Computed values

| Formula | System | Theory | Remark | Result |
|---|---|---|---|---|
| amorphous mixed oxide of indium, gallium and zinc in the atomic proportions 2:1:1 | 99 O atoms, defect-free, quenched sample 7 | DFT-r2SCAN | such values missed their lab check; a learned potential made the glass | all-site mean magnitude of C_Q (e²qQ/h) for ¹⁷O 3.77 MHz; average absolute ¹⁷O NQCC (C_Q) across the 54 sites bonded to 3 metal cations 4.74 MHz; average absolute ¹⁷O NQCC (C_Q) across the 45 sites bonded to 4 metal cations 2.62 MHz |
| adsorbed AlCl2F on Al/Ni-terminated NiAl(110) | - | optB88-vdW//rev-vdW-DF2 | the same calculation in rev-vdW-DF2 missed its lab check on binding energies | harmonic-oscillator adsorption free energy at 10 Pa, 200 °C -0.53 eV; harmonic-oscillator adsorption free energy at 10 Pa, 300 °C -0.27 eV; harmonic-oscillator adsorption free energy at 10 Pa, 400 °C -0.01 eV |
| P21/c ZrO2 co-doped with 3.12% Y and 3.12% Ga on the cation sublattice, charge-compensated by vacancies on 1.56% of O sites | stress-free, one quasi-random Zr30YGaO63 cell | r2SCAN+rVV10 | not checked against measurements | mean optical dielectric constant 4.80 |
| adsorbed CH3C on Al/Co-terminated CoAl(110) | - | rev-vdW-DF2 | this method missed its lab check | formation energy with CH4(g) and H2(g) as reference states 1.17 eV |